DFT results

tetragonal Zr₃Pt₄As₄ (space group I-42m) / DFT-HSE06 / computed energy gap: 1.0 eV